Computed values

Calculations on BaZn(CO3)2 (R-3, No. 148) with r2SCAN yield a density of 4.32 g/cm³, an energy above competing phases of 25 meV/atom and a cohesive energy of 5.56 eV/atom.

With r2SCAN, we obtain for LiCu3TiTe4 (P-43m, No. 215) a density of 5.56 g/cm³, an energy above competing phases of -4 meV/atom and a cohesive energy of 3.55 eV/atom.

Calculations on Ga2AlAs3 (I-4m2, No. 119) with r²SCAN+rVV10 yield a density of 4.80 g/cm³, an energy above competing phases of 3 meV/atom and a cohesive energy of 3.66 eV/atom.

With r2SCAN, we obtain for ScZrN2 (R-3m) a density of 5.82 g/cm³, an energy above competing phases of 11 meV/atom, a cohesive energy of 6.91 eV/atom and a states at Fermi level of 0.24 per eV per atom.